r2SCAN+rVV10 run on one Li atom on a free-standing octahedral (1T) ZrS2 monolayer missing one S atom from its upper face (remark: this method missed its lab check) finished: binding energy (at its deepest site, against the free atom, positive if bound) = 2.99 eV, energy relative to the free atom (at the transition state for passing through) = -0.78 eV, energy relative to bulk Li (at its deepest site) = -1.37 eV, energy relative to bulk Li (at the transition state for passing through) = 0.84 eV, energy relative to an adatom on the pristine sheet (at its deepest site) = 0.08 eV, energy relative to an adatom on the pristine sheet (at the transition state for passing through) = 2.29 eV
rev-vdW-DF2 on r2SCAN+rVV10 geometries run on one Re atom on free-standing monolayer 1T-HfS2 with two S vacancies, one in each face and as close as they can be (remark: the same calculation in r2SCAN+rVV10 missed its lab check; a second code binds it more weakly) finished: binding energy (at its deepest site, against the free atom, positive if bound) = 5.62 eV, energy relative to the free atom (at the transition state for passing through) = -4.62 eV
r2SCAN run on cubic Al (Fm-3m), interstitial H-H pair, 108-site supercell, pair separation 2.79 Å, 1 common host neighbor, each H coordinated by 4 Al (remark: not checked against measurements) finished: binding energy (positive if they attract) = -0.027 eV
HSE06+rVV10 on r2SCAN+rVV10 geometries run on Mn adatom on free-standing graphene with a hexavacancy (one six-membered ring missing) whose 6 rim atoms are replaced by O (remark: the same calculation in r2SCAN+rVV10 missed its lab check) finished: binding energy (at its deepest site, against the free atom, positive if bound) = 0.69 eV, energy relative to the free atom (at the transition state for passing through) = 0.43 eV, energy relative to an adatom on the pristine sheet (at its deepest site) = -0.66 eV, energy relative to an adatom on the pristine sheet (at the transition state for passing through) = 0.47 eV
HSE06+rVV10 on r2SCAN+rVV10 geometries run on one W atom on free-standing monolayer 1H-WSe2 with one W vacancy (remark: the same calculation in r2SCAN+rVV10 missed its lab check) finished: binding energy (at its deepest site, against the free atom, positive if bound) = 14.68 eV, energy relative to an adatom on the pristine sheet (at its deepest site) = -13.51 eV
RPBE on rescaled r2SCAN geometries run on cubic Cu (Fm-3m), substitutional-interstitial Rh-C pair (Rh on the Cu site), periodic simulation cell of 108 sites (remark: not checked against measurements) finished: binding energy (of the most stable configuration found, positive if they attract) = 0.553 eV
RPBE on r2SCAN+rVV10 geometries run on one Na atom on free-standing single-layer h-BN with one missing B atom, under 2% biaxial tensile strain (remark: the same calculation in r2SCAN+rVV10 missed its lab check) finished: binding energy (at its deepest site, against the free atom, positive if bound) = 3.75 eV, energy relative to the free atom (at the transition state for passing through) = -0.83 eV, energy relative to an adatom on the pristine sheet (at its deepest site) = -3.78 eV, energy relative to an adatom on the pristine sheet (at the transition state for passing through) = -0.85 eV
rev-vdW-DF2 on r2SCAN+rVV10 geometries run on lone chromium adatom on suspended monolayer 1H-MoSe2 with one Mo and three of its coordinating Se atoms missing, cut from the upper surface (remark: the same calculation in r2SCAN+rVV10 missed its lab check) finished: binding energy (at its deepest site, against the free atom, positive if bound) = 4.45 eV, energy relative to the free atom (at the transition state for passing through) = -3.40 eV, energy relative to an adatom on the pristine sheet (at its deepest site) = -3.31 eV, energy relative to an adatom on the pristine sheet (at the transition state for passing through) = -2.25 eV
HSE06+rVV10 on r2SCAN+rVV10 geometries run on one Cu atom on free-standing pristine graphene (remark: the same calculation in r2SCAN+rVV10 missed its lab check) finished: binding energy (at its deepest site, against the free atom, positive if bound) = 0.25 eV, energy relative to the free atom (at the transition state for passing through) = 9.22 eV
HSE06+rVV10 on r2SCAN+rVV10 geometries run on Bi adatom on free-standing 1L 1H-MoSe2 with a MoSe6 nanopore (one Mo and all six Se bonded to it absent) (remark: the same calculation in r2SCAN+rVV10 missed its lab check; the empty opening is metastable) finished: binding energy (at its deepest site, against the free atom, positive if bound) = 5.87 eV, energy relative to an adatom on the pristine sheet (at its deepest site) = -5.47 eV
RPBE on r2SCAN+rVV10 geometries run on one Sc atom on suspended graphene with a H-saturated double vacancy, each of its 4 edge atoms bearing one H (remark: the same calculation in r2SCAN+rVV10 missed its lab check) finished: binding energy (at its deepest site, against the free atom, positive if bound) = 1.88 eV, energy relative to the free atom (at the transition state for passing through) = -1.05 eV, energy relative to an adatom on the pristine sheet (at its deepest site) = -1.03 eV, energy relative to an adatom on the pristine sheet (at the transition state for passing through) = -0.19 eV
r2SCAN run on Mo (Im-3m), Ti-C pair (Ti on Mo's site and interstitial C), 108-site supercell (remark: not checked against measurements; the interaction reaches far, so further shells and periodic images may matter) finished: binding energy (of the most stable configuration found, positive if they attract) = 0.308 eV